{"formula": "β-MoSi2", "sg": "P6222", "xc": "DFT-r2SCAN", "unit-cell parameter a [Å]": 4.584, "length of lattice vector c [Å]": 6.578, "measured": "a = 4.642, c = 6.529 Å (hexagonal C40, metastable phase)"}
{"formula": "SrZn2As2", "case": "(100) film, about 8 Å thick (on the ordered crystal's own axes)", "xc": "DFT-PBEsol", "unit-cell parameter a [Å]": 3.997, "unit-cell edge length b [Å]": 13.16, "mean nearest-neighbour distance [Å]": 2.577, "thickness d from the bottommost to the topmost atom [Å]": 6.471}
{"formula": "CoPt9Pd2", "sg": "P4/mmm", "case": "Ru substituting for Co, 1 in 4", "xc": "DFT-r2SCAN", "remark": "not the ground state", "unit-cell parameter a [Å]": 3.909, "length of lattice vector c [Å]": 11.77, "average bond length at the dopant site (12 nearest neighbors) [Å]": 2.748, "change in average atomic volume [%]": 0.344}
{"formula": "NaAuI3", "sg": "C2/m", "xc": "DFT-r2SCAN", "unit-cell parameter a [Å]": 12.11, "unit-cell edge length b [Å]": 8.285, "length of lattice vector c [Å]": 7.965, "density [g/cm³]": 5.346, "mean nearest-neighbour distance [Å]": 2.751, "β (conventional cell) [degrees]": 111.0}